Computed values

Q: What does DD-PBE0 on HSE06 geometries give for Ga-site In next to Ga-site Mn in wurtzite GaN (P6_3mc, No. 186) (charge +1, spin 3/2, about C1 symmetry, nucleus: Ga with 4 N at 1.93 to 1.97 Å, 3.21 Å from the atom with the most spin) (remark: the isotropic part lacks core polarization)?
A: The Fermi contact term for ⁶⁹Ga is 24.8 MHz and the b(⁶⁹Ga) (axial hf term, A∥ = a + 2b) is 1.87 MHz.